At the r²SCAN+rVV10 level, cerium gallium telluride (CeGaTe2) in P21/m shows an effective mass of electrons of 2.50 m_0.
According to r²SCAN+rVV10, C5H7Br3N2 in P21/c has an effective mass of electrons of 5.80 m_0.
According to r²SCAN+U+rVV10, rubidium magnesium manganese bromide (RbMgMnBr5) in C2/c has an effective mass of electrons of 0.59 m_0.
At the r2SCAN meta-GGA level, CaAsO2Cl in P21/m shows an effective mass of electrons of 0.89 m_0.
At the r²SCAN+rVV10 level, gallium telluride (Ga2Te3) in P21/c shows an effective mass of electrons of 1.00 m_0. As measured, Ga2Te3 (α, cubic, F-43m) has an electron mass of 0.39 m_e.
At the r2SCAN meta-GGA level, potassium calcium mercury fluoride (K3Ca2HgF9) in P-3m1 shows an effective mass of electrons of 1.00 m_0.
According to r2SCAN meta-GGA, Ca5Ge2N6 in C2/m has an effective mass of electrons of 0.36 m_0.
According to r2SCAN meta-GGA, ordered In1.5Al0.5O3 in R-3 has an effective mass of electrons of 0.25 m_0.
According to r2SCAN meta-GGA, K4Ru(NO2)6 in R-3 has an effective mass of electrons of 11.00 m_0.
At the r2SCAN meta-GGA level, K2PbP4O12 in I-4 shows an effective mass of electrons of 3.00 m_0.
According to r2SCAN meta-GGA, MgZn4(Se2O4)(Se2O5)2(SeO3)2 in P1 has an effective mass of electrons of 2.80 m_0.
At the r2SCAN meta-GGA level, Cu2P7 in C2/m shows an effective mass of electrons of 0.91 m_0.
At the r²SCAN+rVV10 level, Sr4BiSbO in I4mm shows an effective mass of electrons of 0.26 m_0.
At the r2SCAN meta-GGA level, thallium gallium chromium oxide (TlGaCr2O8) in P-3m1 shows an effective mass of electrons of 5.10 m_0.
According to r²SCAN+rVV10, Cs3La2PuSe6 in C2/m has an effective mass of electrons of 27.00 m_0.
According to r2SCAN meta-GGA, Nb2O2F3 in C2/c has an effective mass of electrons of 1.60 m_0.